Task: estimate the DFT-PBEsol result for the (11-20) surface of Zr2InN (space group R-3m) (8.1 Å film).
Answer: density of states within about 0.2 eV of the Fermi level 0.548 states/eV per atom

Task: estimate the DFT-r2SCAN result for La$_{4}$Ga$_{2}$Al (space group R$\bar{3}$m).
Answer: density of states within about 0.2 eV of the Fermi level 1.001 states/eV per atom